First-principles data

We ran transition-state theory with Eckart tunneling on CCSD(T)//ωB97X-D3(BJ) on the abstraction reaction Zn(C₂H₅)₂ + OH → Zn(CH₃CH)(C₂H₅) + H₂O in the gas phase (remark: this method's rates of abstraction were about tenfold off measurements; in ωB97M-V at 300 °C it's limited by collisions, so only an upper bound; overstated, as the saddle lies below the reactants; its basis overbinds saddles with such heavy atoms, so the barrier is probably too low) and found that its log10 of the rate constant in cm³ molecule⁻¹ s⁻¹ (100 °C, high-pressure limit) is -9.2, its log10 of the rate constant in cm³ molecule⁻¹ s⁻¹ (200 °C, high-pressure limit) is -9.2, its log10 of the rate constant in cm³ molecule⁻¹ s⁻¹ (300 °C, high-pressure limit) is -9.2 and its log10 of the rate constant in cm³ molecule⁻¹ s⁻¹ (400 °C, high-pressure limit) is -9.3.
We ran r2SCAN meta-GGA on Ge-site Co in zinc blende GeSi (remark: this charge state isn't settled) and found that its Bader charge of the Co atom (defect charge -1) is -0.76 e.
When an N atom (bonded to N, and to Ir of the surface) of intact adsorbed N2O on p(2×2)-O/Ir(111) (0.25 ML, fcc hollow) (adsorption density 0.98 nm⁻²) is calculated with r²SCAN ΔSCF on r²SCAN+rVV10 geometries (remark: at best metastable, as a reacted form is lower), the core-level N 1s binding energy (from the Fermi level, calibrated to one measured line) is 400.69 eV.
We ran RPBE ΔSCF on r²SCAN+rVV10 geometries on a surface Al atom (bonded to 6 Ni and 2 Al, and to N of the adsorbate; 0.3 Å above the adsorbate-free surface's top heavy atom) beside intact adsorbed NMe3 on bare, unpassivated (110) NiAl (adsorption density 1.08 nm⁻²) (remark: its lab check passed, but had no case like this) and found that its core-level Al 2p3/2 binding-energy shift (relative to the substrate's own line) is 0.30 eV.
When a substrate-free layer, 0.72 nm thick, parallel to the (0001) plane of TaN [P6̄m2] (5 atomic layers, Ta-terminated on both sides, ordered Cl adlayer of 6.7 atoms/nm² on the top surface, T = 300 K, transport along [11̄00]) is calculated with RPBE on rescaled r²SCAN geometries (remark: not checked against measurements; a slightly lower magnetic state may exist; the adsorbed atoms are so close that they probably repel and overlap; for the clean film: functionals differ widely on its moments), the ratio to the clean film's ballistic conductance (along the same crystal direction) is 0.561.
We ran PBE0-D3(BJ) on r²SCAN+rVV10 geometries on one HCl molecule in a-C:H with a hydrogen content of 36 at.% (simulation cell C₉₆H₅₄) (energetically preferred site in one glass model, centered 2.72 Å from the nearest atom of the unperturbed network, closest approach H–H at 2.26 Å) (remark: not checked against measurements; the glass is a bond-switching model; for the intact gas, which may also react with the glass) and found that its solution energy (from the free gas, negative if bound) is -0.44 eV.
When F on As's site in zinc-blende GaAs [F-43m] (charge +2, F relaxed off the site, no free-carrier scattering) is calculated with r²SCAN + T-matrix and Boltzmann transport (remark: this method missed its lab check on dopants that give free carriers; the defect's scattering is probably a little low), the threshold defect concentration (lowering the lattice thermal conductivity at 300 K by 10%) is 4.4e+18 cm⁻³ and the threshold defect concentration (lowering the lattice thermal conductivity at 300 K by 50%) is 6e+19 cm⁻³.
We ran HSE06 hybrid DFT on La,Ti-codoped polar orthorhombic (Pca2_1) Hf₀.₅Zr₀.₅O₂ with La on 6.25% and Ti on 3.12% of the cation sites and compensating vacancies on 1.56% of the O sites (zero stress, single Zr₁₅Hf₁₄La₂TiO₆₃ SQS, single domain, axis 1 ∥ long axis, axis 3 ∥ P (fluorite reference)) (remark: not checked against measurements) and found that its piezoelectric constant d33 is -2.0 pm/V, its piezoelectric constant d31 is -7.2 pm/V, its piezoelectric constant d32 is -2.2 pm/V, its piezoelectric constant d15 is -7.6 pm/V, its piezoelectric constant d24 is 6.3 pm/V and its piezoelectric constant d33,f of a clamped film (along c) is -4.19 pm/V.
We ran PBEsol on rescaled r²SCAN geometries on P migration by the interstitial mechanism in Rh [Fm-3m] (remark: not checked against measurements; the small cell strains the saddle, raising its energy) and found that its migration barrier for diffusion in three dimensions (without zero-point energy) is 2.22 eV and its migration barrier for diffusion in three dimensions (with zero-point energy from r2SCAN) is 2.20 eV.
When CHCC(CH)CHC adsorbed on Ru(10-15) is calculated with r²SCAN+rVV10//rev-vdW-DF2 (remark: the same calculation in rev-vdW-DF2 missed its lab check), the formation energy (against CH4(g) and H2(g)) is 6.47 eV.
When interstitial H in amorphous In-Ga oxide (In:Ga = 2:1) (Fermi level at the conduction band minimum, against ½H2) is calculated with HSE06 hybrid DFT (remark: a learned potential made the glass; the activation energy is too high, to judge by measurements), the standard deviation over samples of the lowest formation energy plus long-range migration barrier (charge +1) is 0.08 eV.
When a Zn atom (neighbours O at 2.02, 2.04, 2.10 and 2.11 Å; H at 1.76 Å; nearest metal Zn at 2.77 Å; 1.76 Å from the defect) at interstitial H (charge -1; as H on metal; nearest metals Zn at 1.8 Å, In at 2.0 Å, Zn at 2.1 Å, Ga at 3.1 Å and Ga at 3.4 Å) in a-InGaZnO₄ (cooling rate 3 K/ps) is calculated with HSE06 on r²SCAN geometries (remark: such values missed their lab check; a learned potential made the glass; usually not the lowest form at this charge; includes a lasting rearrangement of the glass), the quadrupole coupling C_Q of ⁶⁷Zn is 21.3 MHz and the field-gradient asymmetry η is 0.19.
We ran transition-state theory on rev-vdW-DF2//r²SCAN+rVV10 on HfCl4 adsorbed on a full inhibitor layer of hexafluoroacetylacetone (enol) (bound by Hhfac → C5HO2F6* + ½ H2; 2.0 per nm²), less one molecule per cell, on clean tungsten (110) surface (1.48 nm² supercell, gas pressure 10 Pa) (remark: not checked against measurements; with estimated vibrations) and found that its log10 of the equilibrium fractional coverage by the intact molecule, ignoring reactions (250 °C) is 0.0.
When WF6 adsorbed on bare AlN(10-10) (coverage 1.08 per nm², reacted: split into WF4 (on Al and N) and 2 × F (on Al), 2 W-F bonds opened) is calculated with RPBE-D3//r²SCAN+rVV10 (remark: not checked against measurements; other products may be lower), the reactive adsorption energy from the gas (negative if exothermic) is -6.15 eV.
When an In atom (bonded to 5 O; 2.68 Å from the defect) at an O vacancy (charge +2; the missing O was bonded to 1 In and 3 Zn; nearest metals Zn at 2.2 Å, Zn at 2.6 Å, In at 2.7 Å, Zn at 2.7 Å and Zn at 3.3 Å) in amorphous In-Ga-Zn-O (In:Ga:Zn = 3:1:1) is calculated with HSE06 on r²SCAN geometries (remark: such values missed their lab check, which had only other elements; a learned potential made the glass; the sign means little, as η is near 1), the quadrupole coupling C_Q of ¹¹⁵In is -314 MHz.
We ran HSE06 hybrid DFT on an O vacancy near the interface of SiO₂ on Si-strained Si₀.₇₅Ge₀.₂₅(001) (interface 1, 0.3 Å into Si₀.₇₅Ge₀.₂₅, 2×Si coordination) (remark: one site in one model) and found that its net spin moment (charge state 0) is 0.00 μB and its shortest distance across the vacancy, Si-Si (charge state 0) is 2.60 Å.
We ran r2SCAN meta-GGA on substitutional V solute on the Ag site at a coherent (111) twin boundary in Ag [Fm3̄m] and found that its Bader charge of V (on the site nearest the fault plane) is 0.94 e, its distance from V to its nearest atom (on the site nearest the fault plane) is 2.895 Å, its Bader charge of V (far from the fault) is 0.94 e, its distance from V to its nearest atom (far from the fault) is 2.893 Å and its relaxation volume (far from the fault) is -0.9 Å³.
When a carbon–silicon divacancy (V_{C}–V_{Si}) in 4H-SiC (hk configuration, Si(h) and C(k) sites, total magnetic moment 1 μ_B for q = +1 and 2 μ_B for q = 0) is calculated with HISS (remark: the spin is unsure; may be a broken-symmetry spin state; this method missed its lab check), the transition level above valence band (+1/0) is 1.54 eV and the transition level below conduction band (+1/0) is 2.14 eV.
When the reaction Si-O + HCl → Si-Cl + H-O of one molecule with one Si-O bond in Si₃₀C₁₀O₅₅H₃₀ model of organosilicate glass (SiCOH) with a methyl-to-silicon ratio of 1:3 (single typical site: bond length 1.63 Å, Si under attack with 3 O and 1 C neighbors, departing O with 2 Si neighbors and a bond angle of 144°) is calculated with rev-vdW-DF2 on r²SCAN+rVV10 geometries (remark: the same calculation in r2SCAN+rVV10 missed its lab check on reaction energies; the glass is a bond-switching model), the reaction energy (from the free gas and the empty glass, negative if favourable) is 1.05 eV.
We ran RPBE on rescaled rev-vdW-DF2 geometries on B substituting for one Si atom at a depth of 2.5 Å in Si-terminated tetragonal MoSi₂(112) (remark: the same calculation in rev-vdW-DF2 missed its lab check on pure metals) and found that its substitution energy (B taken from gaseous BH3 minus 3/2 H2, Si returned to solid Si) is 0.24 eV and its segregation energy (from the like site 4.4 Å deep, negative if this site is favored) is -0.74 eV.
We ran DFT (PBEsol) on Al-site C in AlSb [F4̄3m] (charge state +1) and found that its on-site force constant of C (in any direction) is 9.3 eV/Å².
We ran rev-vdW-DF2 on bulk solid Sc(C₅H₅)₃ (molecular crystal, space group P212121, 4 formula units per primitive cell, hypothetical packing copied from the Yb analogue) and found that its mean Sc-C bond length is 2.577 Å, its shortest intermolecular C-H contact is 2.64 Å, its shortest intermolecular H-H contact is 2.19 Å, its shortest intermolecular C-C contact is 3.37 Å and its shortest intermolecular Sc-C contact is 4.15 Å.
We ran rev-vdW-DF2 on CCHCHCHCC on Cu(111) and found that its net Bader charge on the adsorbate is -1.00 e, its work function change on adsorption (one adsorbate per 0.9 nm²) is -0.69 eV and its highest harmonic wavenumber of the adsorbate is 3068 cm-1.
When the reaction Ni(PF₃)₄(g) + e⁻ → Ni(PF₃)₃⁺(g) + PF₃⁻(g) + e⁻ is calculated with r²SCAN-D4//ωB97X-D3(BJ) (remark: not checked against measurements; the double hybrid and the other functionals disagree), the thermochemical threshold energy at 0 K is 10.20 eV.